Computed values

[HSE06 (relaxed in HSE06)] interstitial hydrogen in amorphous indium aluminum zinc oxide (In:Al:Zn = 3:1:2), avg. over sites (remark: a learned potential made the glass; not checked against measurements; leaves out levels buried in the valence band, so may be too shallow; some of its traps are shallow in r2SCAN, and may ionise in a larger cell): filled Kohn-Sham defect level relative to the conduction band minimum (charge -1, as a hydroxyl beside two trapped electrons) = -0.87 eV
[DFT-r2SCAN] an O vacancy holding one H in amorphous In-Zn oxide (In:Zn = 1:5), mean over sites (remark: a learned potential made the glass; not checked against measurements; leaves out levels buried in the valence band, so may be too shallow; some of its traps are shallow in r2SCAN, and may ionise in a larger cell): filled Kohn-Sham defect level relative to the conduction band minimum (charge -1) = 0.10 eV